BaTe(100) with an AlAs(100) overlayer by r2SCAN+rVV10 -> interface separation energy 0.62 J m⁻², minimum interfacial distance 2.69 Å, dipole-induced potential shift at the interface 1.63 eV
Sm2O2Te(103) covered by RbN3(112) by r2SCAN+rVV10 with HSE06 band edges (remark: 4f levels left out) -> VBM of the film relative to the substrate -2.88 eV, CBM of the film relative to the substrate 0.66 eV
interface of InAlAs (93.75% In) with AlAsSb (31.25% Sb) (substrate: InP(001)) by HSE06 + SOC -> CBM of the second layer relative to the first layer 0.873 eV, VBM of the first layer relative to the second layer 0.185 eV, calculated band gap of the first layer 0.465 eV, calculated band gap of the second layer 1.523 eV
CoSi2(001)//Si0.5Ge0.5(001) interface, Se on Ge/Si site, 1.62×10¹⁴ per cm² by r²SCAN (remark: the contact is strongly strained; a lone dopant may differ; an idealized interface; this method failed its lab check) -> dopant energy on the Si lattice site in the second CoSi2 atomic layer from the interface, relative to the primary interface site 0.40 eV, energy at the Co site in bulk CoSi2 relative to the main interface site 1.07 eV, energy at the Si site in bulk CoSi2 relative to the main interface site 1.13 eV